formula & symmetry & case & theory & result \\
\hline
LuS & P63/mmc & (10-10) surface, 9.4 Å film & DFT-PBEsol & average nearest-neighbor distance 2.647 Å; slab thickness between the outermost nuclei 8.235 Å; minimum atomic pair distance r_min 2.619 Å \\
Mg2Sn2As3 & #160 & (11-20) surface, 8.1 Å thin film & DFT-PBE & average nearest-neighbor distance 2.654 Å; slab thickness between the outermost nuclei 7.553 Å; minimum atomic pair distance r_min 2.542 Å \\
AuGa & - & film, in (001) orientation,, approximately 13 Å thick, with Zn on the outermost Ga sites & DFT-PBE & average nearest-neighbor distance 2.623 Å; thickness between the outermost atoms 11.17 Å; substituent–host nearest-neighbor distance in the film 2.590 Å \\
InSb & #129 & 2D sheet, 2-layer & PBE+D3(BJ) & average nearest-neighbor distance 2.973 Å; thickness between the outermost atoms 8.568 Å; mean interlayer distance 4.933 Å \\
KScO2 & #166 & (11-20) surface, 7.9 Å thin film & DFT (LDA) & average nearest-neighbor distance 2.166 Å; slab thickness between the outermost nuclei 6.989 Å; minimum atomic pair distance r_min 1.960 Å \\
Co2Ni2Cu & #166 & (10-11) surface, 4.2 Å thin film & DFT-PBEsol & average nearest-neighbor distance 2.334 Å; slab thickness between the outermost nuclei 3.321 Å; minimum atomic pair distance r_min 2.299 Å \\
Al2CTe & #160 & (11-20) surface, 5.4 Å thin film & DFT-PBEsol & average nearest-neighbor distance 2.091 Å; slab thickness between the outermost nuclei 4.516 Å; minimum atomic pair distance r_min 1.861 Å \\
B20 NiSi & - & (001) surface, 9.0 Å thin film & DFT-PBE & average nearest-neighbor distance 2.333 Å; slab thickness between the outermost nuclei 7.718 Å; minimum atomic pair distance r_min 2.282 Å \\